Within DD-PBE0 on HSE06 geometries, F on O's site next to Y on Zr's site in ZrSiO4 (I41/amd) (charge +1, spin 1/2, about C1 symmetry) is found to have a net unpaired spin on all fluorine atoms combined of 0.00 electrons, a net unpaired spin on all oxygen atoms combined of 1.03 electrons, a net unpaired spin on all silicon atoms combined of -0.01 electrons, a net unpaired spin on all yttrium atoms combined of 0.00 electrons and a net unpaired spin on all zirconium atoms combined of -0.02 electrons.